Calculations on Sr3HfV2O9 in P-3m1 with DFT-r2SCAN yield a bulk modulus of 189 GPa.